formula; space group; case; functional; remark; surface energy γ [J/m2]
GaPdU (10-10) surface; No. 189; 5.9-Å-thick slab; MACE-MPA-0 (machine-learned potential); -; 1.49
AgPd2Sr2 (100) surface; No. 127; 14.8-Å-thick slab; PBEsol; -; 0.80
Hf2ScCaN4 (110) surface; No. 74; 6.9-Å-thick slab; LDA; doubtful: it includes the strain energy of another functional's geometry; 1.67
RhPdSe3 (10-10) surface; No. 148; 7.3-Å-thick slab; PBEsol; -; 0.74
ZnRh4Sc3 (10-10) surface; No. 166; 5.1-Å-thick slab; HSE06; doubtful: it includes the strain energy of another functional's geometry; 1.99
Ni3Pt (100) surface; No. 139; 7.2-Å-thick slab; EAM (force field); -; 2.29
Ga2Zn6Mg (010) surface; No. 71; 3.7-Å-thick slab; HSE06; doubtful: it includes the strain energy of another functional's geometry; 0.90
V7Fe6; R-3m; (10-11) surface, 4.0 Å film; PBEsol+SOC; doubtful; 3.35
AlGa4Sb5 (100) surface; No. 82; 14.5-Å-thick slab; PBEsol; -; 0.69
CoMn (100) surface; No. 51; 11.6-Å-thick slab; PBEsol; -; 3.29
NbHf2Ge (110) surface; No. 123; 9.8-Å-thick slab; MACE-MPA-0 (machine-learned potential); -; 1.65
PtIr5 (010) surface; No. 65; 5.8-Å-thick slab; PET-OMat-S (machine-learned potential); -; 2.97
Pb2CGe; R3m; (11-20) surface, 6.1 Å film; PBEsol; -; -0.14
Cu2UAs2 (11-20) surface; No. 164; 4.0-Å-thick slab; HSE12s; doubtful: it includes the strain energy of another functional's geometry; 0.83
BiAuPd2 (110) surface; No. 225; 7.0-Å-thick slab; HSE06; doubtful: it includes the strain energy of another functional's geometry; 0.79
RhU2C2 (001) surface; No. 139; 6.2-Å-thick slab; optB86b-vdW; doubtful: it includes the strain energy of another functional's geometry; 2.34
VCsSe2 (001) surface; No. 15; 5.3-Å-thick slab; r2SCAN; -; 0.45
Ag2SiSe3; Cmc21; (100) surface, 18.0 Å film; PBEsol; -; 0.11
Pb5S3Te2 (010) surface; No. 166; 6.5-Å-thick slab; SOGGA; doubtful: it includes the strain energy of another functional's geometry; 0.56
FeTa5 (101) surface; No. 123; 12.1-Å-thick slab; MS-B86bl; doubtful: it includes the strain energy of another functional's geometry; 2.82
Zn2Cd3S2Se3 (11-20) surface; No. 160; 6.1-Å-thick slab; r²SCAN+D3(BJ); doubtful: it includes the strain energy of another functional's geometry; 0.52
IrV5 (010) surface; No. 65; 12.5-Å-thick slab; PBEsol; -; 3.34
AuCo2Sc4 (0001) surface; No. 166; 7.1-Å-thick slab; r2SCAN; -; 1.26
MgTl2Cl4; C2/m; (100) surface, 11.6 Å film; HSE06; -; 0.09
CuAuY2Si2 (11-20) surface; No. 187; 8.3-Å-thick slab; PBEsol; -; 1.62
GaCuMn (10-10) surface; No. 189; 14.1-Å-thick slab; HSE06; doubtful: it includes the strain energy of another functional's geometry; 1.13
HfGeO4 (100) surface; No. 141; 10.0-Å-thick slab; MACE-MPA-0 (machine-learned potential); -; 0.75
NbVO4 (001) surface; No. 88; 10.1-Å-thick slab; r²SCAN+D3(BJ)-ATM; doubtful: the cells may differ in a second way, such as a distortion that only some of them made, so their differences needn't come from the stated change; 0.60
HfN (10-10) surface; No. 194; 5.4-Å-thick slab; PBEsol; -; 2.30
Ni2Mo (001) surface; No. 63; 4.2-Å-thick slab; MS1; doubtful: it includes the strain energy of another functional's geometry; 2.38
TiPt; P4/mmm; (110) surface, 17.7 Å film; HSE06; doubtful: it includes the strain energy of another functional's geometry; 2.35
Bi2Pd; Fm-3m; (110) surface, 9.5 Å film; HSE06; doubtful: it includes the strain energy of another functional's geometry; 0.57